Task: estimate the DFT-LDA result for BaZn (P4/mmm) (remark: doubtful: it includes the strain energy of another functional's geometry).
Answer: energy per atom referenced to the CsCl-type structure -0.16 meV atom⁻¹

Task: estimate the MEAM (force field) result for L10 PdCu (P4/mmm).
Answer: energy per atom referenced to the CsCl-type structure 0.00 meV atom⁻¹

Q: What does SCAN+rVV10 give for CsBr (P6₃/mmc, No. 194) (initial structure: wurtzite)?
A: The energy per atom referenced to the CsCl-type structure is 116.9 meV atom⁻¹.

Q: What does MS0 give for CsI (Fm-3m, No. 225)?
A: The energy per atom referenced to the CsCl-type structure is -16.72 meV atom⁻¹.

Task: estimate the RPA@r2SCAN result for RuSi (F-43m).
Answer: energy per atom referenced to the CsCl-type structure 1059 meV atom⁻¹